DFT results

* Sn2Pd3Sc2 [R3m, no. 160], (11-20) surface, 4.5 Å thin film: DFT (LDA) (remark: doubtful: it includes the strain energy of another functional's geometry) surface energy 1.47 J/m²
* InScO [R-3m, no. 166], (11-20) surface, 10.3 Å thin film: DFT (r2SCAN) work function 3.01 eV
* HfTi7C2N2 [Pmm2], F substituting for N (next to 2 Hf and 4 Ti), 1 in 6: DFT-PBEsol density of states within about 0.4 eV of the Fermi level 0.578 states/eV per atom
* Pd2ScMg2 [P-3m1, no. 164], (0001) surface, 11.0 Å thin film: HISS calculated band gap 0.00 eV